crystal, system, method, remark, result
the gas-phase reaction BMe3(OH2) → BMe3 + H2O, -, ωB97M-V//PBE0-D3(BJ), this method missed its lab check, bond dissociation enthalpy at 298 K 7.9 kJ/mol; Gibbs energy of reaction at 298 K and 1 bar -36 kJ/mol; Gibbs energy of reaction at 500 K and 1 bar -63 kJ/mol; Gibbs energy of reaction at 700 K and 1 bar -90 kJ/mol
gas-phase reaction Cu(hfac)(C2Me2) → Cu(hfac) + butyne, "C2Me2: 2-butyne, butyne: 2-butyne, hfac: hexafluoroacetylacetonato", PBE0-D3(BJ), this method missed its lab check, bond dissociation enthalpy at 298 K 172.8 kJ/mol; reaction entropy at 298 K and 1 bar 165 J/(mol K)
adsorbed N2 on Ru(0001), -, RPBE//rev-vdW-DF2, the same calculation in rev-vdW-DF2 missed its lab check, adsorption energy (negative if bound) -0.31 eV; formation energy (against NH3(g) and H2(g)) 1.30 eV
"Si(100)-(2×1), with one H on each dimer atom", "surface Si atom (bonded to H and 2 Si, and to C of the adsorbate; 0.1 Å above the adsorbate-free surface's top heavy atom; one of 2 alike) beside reacted C2H2 (inserted into a surface Si-Si bond), coverage 0.85 per nm²", r²SCAN ΔSCF on r²SCAN+rVV10 geometries, other products may be lower, "core-level Si 2p3/2 binding energy (from the vacuum level of the adsorbate-free surface, calibrated to one measured line) 104.32 eV; core-level Si 2p3/2 binding-energy shift (relative to the substrate's own line) 0.47 eV; initial-state part of the Si 2p3/2 shift (relative to the substrate's own line) -0.05 eV; final-state (screening) part of the Si 2p3/2 shift (relative to the substrate's own line) 0.52 eV"
aqueous-phase oxidation by peroxyacetic acid of the Si-Si bond in silicon modeled as a SiF3-Si(SiH3)3 cluster, "stepwise oxidation mechanism, 3 additional explicit waters, etchant concentration 1 mol/L", LC-ωPBE-D3(BJ)/SMD//B3LYP-D4, this method missed its lab check; the change with temperature is unreliable, "log10 of the Eyring rate per bond in s⁻¹ (80 °C, 1 mol/L of etchant) 1.4"
gaseous AlH(CH3)Cl, -, ωB97X-D3(BJ), -, dipole moment 1.95 D
gas-phase dissociation SiMe3 → SiMe2 + CH3, -, PBE0-D3(BJ)//ωB97X-D3(BJ), not checked against measurements, bond dissociation energy at 0 K 2.83 eV
"vacant O site with fluorine introduced, located close to where amorphous Al2O3 meets the (001) face of bixbyite In2O3", "7.3 Å deep in bixbyite-phase In2O3, relative to interface 1", DFT-HSE06, one site in one model; not checked against measurements, binding energy (positive if bound) relative to interstitial F 7.2 Å into the bixbyite In2O3 (Fermi level at the VBM of bixbyite In2O3) 0.40 eV; binding energy (positive if bound) relative to interstitial F 7.2 Å into the bixbyite In2O3 (Fermi level at mid-gap of bixbyite In2O3) 3.00 eV; binding energy (positive if bound) relative to interstitial F 7.2 Å into the bixbyite In2O3 (Fermi level at the CBM of bixbyite In2O3) 3.27 eV